Simulation summary

ωB97M-V//ωB97X-D3(BJ) gives the gas-phase dissociative ionization e⁻ + NbO(OMe)3 → NbO(OMe)2 + OCH3⁺ (rearranged) + 2 e⁻ (remark: not checked against measurements) a thermochemical threshold Eth(0 K) of 11.70 eV. ωB97M-V//ωB97X-D3(BJ) predicts that the gas-phase dissociative electron attachment e⁻ + Hf(NEt2)2 → Hf(NEt2) + NEt2⁻ (remark: not checked against measurements) has a thermochemical threshold Eth(0 K) of 3.07 eV. ωB97M-V//ωB97X-D3(BJ) predicts that the gas-phase dissociative ionization e⁻ + Nb(O)Me → NbMe⁺ + O + 2 e⁻ (remark: not checked against measurements; unsure, as CCSD(T) disagrees) has a thermochemical threshold Eth(0 K) of 14.08 eV. ωB97M-V//ωB97X-D3(BJ) predicts that the gas-phase dissociative ionization e⁻ + MoCl(OMe) → MoCl⁺ + OCH3 + 2 e⁻ (remark: not checked against measurements) has a thermochemical threshold Eth(0 K) of 11.50 eV. B2GP-PLYP-D3(BJ)//ωB97X-D3(BJ) predicts that gas-phase negative ion formation via e⁻ + HfHF → HfH⁻ + F (remark: not checked against measurements) has a thermochemical threshold Eth(0 K) of 6.53 eV. PBE0-D3(BJ)//ωB97X-D3(BJ) gives the dissociative (e,2e) reaction of gas-phase OsH yielding Os⁺ and atomic H (remark: not checked against measurements) a thermochemical threshold Eth(0 K) of 10.82 eV. ωB97M-V//ωB97X-D3(BJ) gives the gas-phase dissociative electron attachment e⁻ + Si(CH2Ph)(OMe)3 → Si(CH2Ph)(OMe)2 + OCH3⁻ (remark: not checked against measurements) a thermochemical threshold Eth(0 K) of 3.81 eV. PBE0-D3(BJ)//ωB97X-D3(BJ) predicts that neutral loss of CO on electron ionization of gaseous MnI(CO)2 (products: MnI(CO)⁺ + CO + 2 e⁻) (remark: not checked against measurements) has a thermochemical threshold Eth(0 K) of 7.93 eV. B2GP-PLYP-D3(BJ)//ωB97X-D3(BJ) predicts that the gas-phase dissociative electron attachment e⁻ + IrCp(C2H4)(CO) → IrCp(C2H4)⁻ + CO (remark: not checked against measurements) has a thermochemical threshold Eth(0 K) of 1.97 eV. ωB97M-V//ωB97X-D3(BJ) predicts that the gas-phase dissociative ionization e⁻ + TiCpCl3 → TiCl3 + Cp⁺ + 2 e⁻ (remark: not checked against measurements) has a thermochemical threshold Eth(0 K) of 11.27 eV. PBE0-D3(BJ)//ωB97X-D3(BJ) predicts that dissociative ionization of gaseous VH3 by electron impact to give rearranged VH2⁺, neutral H and 2 outgoing electrons (remark: not checked against measurements) has a thermochemical threshold Eth(0 K) of 8.88 eV. ωB97M-V//ωB97X-D3(BJ) predicts that the gas-phase dissociative electron attachment e⁻ + Ru(Me-amd)2(CO) → Ru(Me-amd)(CO) + Me-amd⁻ (Me-amd: N,N'-dimethylacetamidinato) (remark: not checked against measurements) has a thermochemical threshold Eth(0 K) of 1.85 eV.